DFT results

ordered Ta₀.₅Nb₀.₅SiC₂ in P3m1, no. 156, neutral C-site vacancy (next to 3 Si and 1 Ta), supercell size: 32 atoms, reference: pure elements by DFT-r2SCAN → defect formation energy 2.28 eV
ScGa3Al4N8 in R-3m by DFT-PBEsol → hole mass (harmonic mean over directions) 0.651 m_e